Calculated properties

With r2SCAN+rVV10, we obtain for a titanium interstitial (Ti_i) in hexagonal CdSe a minimum Ti–Se interatomic distance in charge state +3 of 2.49 Å and a minimum Ti–Se interatomic distance in charge state +2 of 2.81 Å. With hybrid DFT (HSE06), we obtain for a titanium interstitial (Ti_i) in As2Se3 [C2/m] (remark: the guest may have taken a host atom's site; this charge state isn't settled) a minimum Ti–Se interatomic distance in charge state +4 of 2.47 Å, a minimum Ti–Se interatomic distance in charge state +3 of 2.58 Å and a minimum Ti–As interatomic distance in charge state +2 of 2.51 Å. With hybrid DFT (HSE06), we obtain for Ti on Ge's site in α-GeSe [Pnma] a minimum Ti–Se interatomic distance in charge state +1 of 2.54 Å, a magnitude of the Ti displacement from its lattice site for defect charge +1 of 0.50 Å, a minimum Ti–Se interatomic distance in charge state 0 of 2.62 Å, a magnitude of the Ti displacement from its lattice site for defect charge 0 of 0.63 Å, a minimum Ti–Se interatomic distance in charge state -2 of 2.58 Å and a magnitude of the Ti displacement from its lattice site for defect charge -2 of 0.80 Å. With DD-RSH-CAM, we obtain for Ti on W's site in 2H-WSe2 [P63/mmc] a minimum Ti–Se interatomic distance in charge state 0 of 2.51 Å, a magnitude of the Ti displacement from its lattice site for defect charge 0 of 0.01 Å, a minimum Ti–Se interatomic distance in charge state -1 of 2.51 Å and a magnitude of the Ti displacement from its lattice site for defect charge -1 of 0.01 Å.